* AlCOY (space group R-3m): r2SCAN meta-GGA bulk modulus B0 164 GPa